DFT results

Q: What does GGA-PBEsol give for a Co_i center in diamond cubic silicon (Fd-3m) (charge +1, 2 unpaired electrons)?
A: The Co-Si bond length (4 nearest Si atoms) is 2.41 angstrom and the 5th to 10th shortest Co–Si interatomic distance is 2.71 angstrom.